Calculated properties

1. GaAl₃PAs₃ in Cm: PET-OMAD-S (machine-learned potential) average volume per atom 22 Å³ per atom
2. ordered Rb₀.₅Na₀.₅F in P4/mmm: DFT (PBEsol) average volume per atom 18 Å³ per atom
3. SnGeSi₅C₅ in Cm: DFT (PBEsol) average volume per atom 17 Å³ per atom
4. CdZnGeO₄ in Pmma: DFT (PBE) average volume per atom 12 Å³ per atom